Simulation summary

At the r²SCAN level, niobium substituting for zirconium (NbZr) in AgCuZr (P-6m2, #187) (substitution level 1/12) shows a lattice parameter along the a axis of 4.544 Å, a c lattice constant of 2.804 Å, an average distance from the dopant site to its 14 nearest neighbors of 2.916 Å and a ΔV/V (per-atom volumes) of -0.796 %.
According to SevenNet-l3i5 (machine-learned potential), neutral copper at an interstitial site (Cu_i) in La3N3O4Si2 (I-4m2, #119) (supercell size: 60 atoms, reference: pure elements) has a ΔEf of 4.5 eV.
According to r²SCAN, a neutral vacancy on the arsenic sublattice (VAs) (site 1 of 6) in ordered GaP0.25As0.75 (P3m1, #156) (supercell of 48 atoms) has an average outward relaxation of the first-neighbor shell around the defect of -0.280 Å and a largest host-atom relaxation distance of 0.324 Å.
At the r²SCAN level, gold substituting for nickel (AuNi) (site 7 of 9) in Co3Fe2Mn2Ni9 (Pmm2, #25) (doped with 11.1% gold) shows a DOS near EF (about ±0.4 eV) of 0.557 states/eV per atom, a spin polarization ratio near the Fermi energy of -44.58 %, a total magnetization of the cell of 24.55 μB and a maximum spin magnetic moment on a single atom of 3.733 μB.
At the GGA-PBEsol level, Ni substituting for Ru in MgRuFeP2 (I-4m2) (1 in 5) shows an energy of substitution of 0.1 eV.
At the HSE level, Sb substituting for Se in a sheet of Nb2WS4Se2 (1 in 8) (remark: doubtful: it includes the strain energy of another functional's geometry) shows an energy of substitution of 1.5 eV.
At the HSE06@PBE level, HfSn2S6 (C2/m) shows a computed minimum direct band gap of 1.984 eV.
At the HSE level, Pb substituting for Na (site 1 of 2) in Na2AcYSe4 (P2/m) (1 in 8) shows an energy of substitution of 2.7 eV.
At the MS0 level, a two-dimensional crystal of AsClTe (P3m1, #156) (1-layer slab) shows a computed minimum direct band gap of 2.276 eV.
According to MACE-MPA-0 (machine-learned potential), PdSn2SrZn (P4/nmm, #129) has a lowest zone-centre optic mode frequency (negative when imaginary) of 26.36 1/cm.
According to HSE, the (110) surface of ScPdCuSn (F-43m) (6.8 Å film) has a WF of 4.2 eV.
According to r²SCAN+rVV10, a neutral Ca vacancy in Na3Ca2TaO6 (Fddd) (24-atom cell) has a total magnetization of the cell of 2 μB and a maximum spin magnetic moment on a single atom of 0.572 μB.
According to r²SCAN+D3(BJ)-ATM, the HfO6ScTa (100) surface (P42nm, #102) (4.8-Å-thick slab) has an electron affinity of 3.5 eV.
According to HSE06+D3, ordered SnS0.8Se1.2 (P3m1, #156) has a lattice parameter along the a axis of 3.746 Å and a c lattice constant of 31.27 Å.
According to HSE, the CdPb2SeTe2 (11-20) surface (P3m1, #156) (6.6-Å-thick slab) has a computed minimum direct band gap of 1.356 eV.
At the r²SCAN level, neutral oxygen at an interstitial site (O_i) in ordered BaMg1.5Zn0.5 (R-3m, #166) (supercell size: 24 atoms, reference: pure elements) shows a ΔEf of -4.9 eV.
At the optB86b-vdW level, a (001) film of TiGe (about 9 Å thick) shows a WF of 4.1 eV.
At the r²SCAN+rVV10 level, S substituting for O (site 1 of 2) in Sc2CoSnO6 (R3) (1 in 24) shows a total magnetization of the cell of 12 μB and a maximum spin magnetic moment on a single atom of 2.637 μB.
According to r²SCAN, sulfur substituting for oxygen (S_O) (next to 2 Al and 1 V) in AlO4V (Pnc2, #30) (substitution level 1/16) has an energy of substitution of 4.1 eV.
According to rev-vdW-DF2, a two-dimensional crystal of H2HfSe (R-3m, #166) (1-layer slab) has a computed VBM–CBM gap of 1.0 eV.
At the PBEsol+DMFT level, the Co4TaW (10-10) surface (P63mc, #186) (4.0-Å-thick slab) shows a largest screened d-shell local moment in the paramagnetic phase of 0.661 μB, a largest instantaneous d-electron local moment of 1.590 μB and a quasiparticle mass enhancement of 1.829.
At the PBEsol+DMFT level, carbon substituting for boron (CB) in B6Co21Ga2 (Fm-3m, #225) (substitution level 1/6) shows a largest screened d-shell local moment in the paramagnetic phase of 0.667 μB and a largest instantaneous d-electron local moment of 1.620 μB.
At the r²SCAN level, MgPt2Al (I4/mmm) shows a heat of formation of -1.0 eV per atom.
At the GAM level, MgNiSn2 (Cmmm, #65) (remark: doubtful: it includes the strain energy of another functional's geometry) shows a heat of formation of 0.1 eV per atom.